Simulation summary

Formula & Case & Method & Strain energy [meV/atom] & Mean in-plane stress (negative in compression) [GPa] \\
\hline
wurtzite zinc sulfide & biaxial ε$_{∥}$ = +1%, (10$\bar{1}$0) plane & revPBE+D3 & 1.648 & 1.398 \\